Computed values

[G0W0@r2SCAN] beta-gallium mononitride: calculated difference between the direct and fundamental G0W0 band gaps without excitonic effects = 0.00 eV
[anisotropic Eliashberg theory in r2SCAN] Ca2InGa (No. 225), spin-orbit: if heavy: anisotropic Eliashberg T_c (r2SCAN, with any spin-orbit correction) = 2.0 K